Computed values

[SevenNet-0+D3(BJ) (machine-learned potential)] Ba2Sr2P2O (I4/mmm), biaxially strained by -1% in the (001) plane: wavenumber of the lowest-lying optical phonon at the Brillouin zone centre (negative if imaginary) = 52.98 cm^-1
[SevenNet-l3i5+D3(BJ) (machine-learned potential)] Sb2Se2Te (R3m), +2.4% uniaxial strain along [1-100]: wavenumber of the lowest-lying optical phonon at the Brillouin zone centre (negative if imaginary) = 38.68 cm^-1
[PET-OMAD-S (machine-learned potential)] In7N3Sb4 (R3), at 4 GPa: wavenumber of the lowest-lying optical phonon at the Brillouin zone centre (negative if imaginary) = 31.51 cm^-1
[DFT (r2SCAN)] HfTaIn4 (P4/mmm), +2% (001) biaxial strain, out-of-plane dimension fixed: wavenumber of the lowest-lying optical phonon at the Brillouin zone centre (negative if imaginary) = 61.78 cm^-1
[DFT (r2SCAN)] ZrSn2 (I4/mcm), fixed NbSn2 cell: wavenumber of the lowest-lying optical phonon at the Brillouin zone centre (negative if imaginary) = 52.03 cm^-1
[rVV10] MgNbVO2F8 (Cm): wavenumber of the lowest-lying optical phonon at the Brillouin zone centre (negative if imaginary) = 41.86 cm^-1
[DFT-PBEsol] NiLa3O (Pm-3m): wavenumber of the lowest-lying optical phonon at the Brillouin zone centre (negative if imaginary) = -56.11 cm^-1
[HISS] MoIr (P4/mmm): wavenumber of the lowest-lying optical phonon at the Brillouin zone centre (negative if imaginary) = 145.2 cm^-1
[hybrid DFT (HSE06)] CaZr2TeO8 (Cmmm), biaxially strained by +1.5% in the (001) plane: wavenumber of the lowest-lying optical phonon at the Brillouin zone centre (negative if imaginary) = 103.2 cm^-1
[DFT (r2SCAN)] SrTiF6 (R-3m), -1.5% biaxial strain in the (0001) plane: wavenumber of the lowest-lying optical phonon at the Brillouin zone centre (negative if imaginary) = -63.15 cm^-1, ⟨ε_∞⟩ = 2.548, direction-averaged n(0) = 1.596, birefringence Δn (n_e − n_o) = 0.038
[rigid-ion Morse (force field)] Ba2SrO3 (Immm): wavenumber of the lowest-lying optical phonon at the Brillouin zone centre (negative if imaginary) = 86.95 cm^-1
[DFT-PBEsol] BeHg2Zn2Te5 (R3m): wavenumber of the lowest-lying optical phonon at the Brillouin zone centre (negative if imaginary) = 18.72 cm^-1
[DFT (r2SCAN)] MgTiSe3 (R-3): wavenumber of the lowest-lying optical phonon at the Brillouin zone centre (negative if imaginary) = 66.11 cm^-1
[rVV10] W4Se5Te3 (P3m1), under uniaxial strain of +2% in the [1-100] direction: wavenumber of the lowest-lying optical phonon at the Brillouin zone centre (negative if imaginary) = 13.42 cm^-1
[DFT (r2SCAN)] CdHgSTe (Cm), +2.4% shear deformation between [010] and [001]: wavenumber of the lowest-lying optical phonon at the Brillouin zone centre (negative if imaginary) = 18.98 cm^-1
[DFT (r2SCAN)] InAl4P4As (R3m): wavenumber of the lowest-lying optical phonon at the Brillouin zone centre (negative if imaginary) = 51.84 cm^-1, ⟨ε_∞⟩ = 7.869, direction-averaged n(0) = 2.805, birefringence Δn (n_e − n_o) = 0.018